Calculated properties

With DFT (r2SCAN), we obtain for Cl4PbPt (021) (space group Cmc2_1, orthorhombic) (remark: may be polar) a surface energy of 0.13 J/m².

Calculations on HfN3Ta (11-20) (space group R-3, rhombohedral) with DFT (r2SCAN) yield a surface energy of 1.78 J/m².